Calculated properties

compound, symmetry, system, theory, remark, result, experiment
As2AlB3N6, P3m1, -, PBE+D3(BJ), -, lattice constant a 2.670 Å; lattice constant c 21.12 Å; density 3.735 g/cm³; mean distance to the nearest neighbour 1.717 Å; shortest distance from As to its first shell of neighbours 1.864 Å; longest distance from As to its first shell of neighbours 2.007 Å, -
MnTe (manganese telluride), Cmc21, -, DFT (r2SCAN), -, mean electron mass 0.74 m_e, -
wurtzite AlAs, -, "+1.5% shear, axes [0001] and [11-20]", DFT-LDA, -, static permittivity 11.5, unstrained AlAs (F-43m): static permittivity = 9.7
Mn-Pd-Ni compound MnPdNi2, R3m, -, MACE-MPA-0 (machine-learned potential), not the ground state, shear modulus (Hill average) 62.29 GPa; Young's modulus (Hill average) 162.1 GPa; elastic constant C11 204.2 GPa; elastic constant C12 75.45 GPa; elastic constant C13 95.20 GPa; elastic constant C33 313.1 GPa, -
Nb, Fm-3m, -, DFT (PBE), -, lattice constant a 4.214 Å; density 8.248 g/cm³; mean distance to the nearest neighbour 2.980 Å, Nb (Im-3m): density = 8.57 g/cm³ (at STP)
ordered Si0.25Ge0.75, P3m1, -, DFT (PBE), -, theoretical band gap 0.00 eV, -
AlB5N5P, P3m1, -, DFT-LDA, -, density of states within about 0.4 eV of the Fermi level 0.153 states/eV per atom, -
ZrVMo2Si4, Pmm2, -, optB88-vdW, -, energy of formation -0.16 eV/atom, -
α-Si3N4, P31c, +0.5% uniaxial strain along [1-100], GFN1-xTB (tight binding), -, mean electron mass 0.84 m_e, "Si3N4 (amorphous): electron mass = 0.5 m_e (film, approximate value)"
ferroelectric orthorhombic HfO2, -, "(001) plane strained biaxially by -3.6%, remaining dimensions unchanged", PET-OMAD-S (machine-learned potential), -, "energy relative to the unstrained cell 54.12 meV/atom; mean in-plane stress, positive in tension -23.93 GPa", -
Bi2Te, P4/nmm, on the lattice of Sb2Te, PBE+D3(BJ), -, density of states within about 0.2 eV of the Fermi level 0.593 states/eV per atom, -
HgCd2S2Se, P3m1, -, Stillinger-Weber (force field), -, lowest optical phonon at the zone centre (negative if imaginary) 33.82 cm⁻¹, -
KNaBi2Hf4O12, Pmm2, +1% biaxial strain in the (100) plane, HSE06@PBE, -, theoretical band gap 5.03 eV, -
dhcp Co, P63/mmc, -, vdW-DF-cx, -, net moment 1.59 μB/atom, "Co (fcc, Fm-3m): saturation moment per atom = 1.7 μB (approximate value)"
LiPtCu, Imma, -, LAK, -, theoretical band gap 0.00 eV, -
ZnMgBr2I2, Pmm2, -, PBE+D3(BJ), -, density 4.189 g/cm³; mean distance to the nearest neighbour 2.555 Å; lattice constant a 4.067 Å; lattice constant b 4.098 Å; mean distance from the Zn site to its 4 nearest neighbours 2.545 Å, -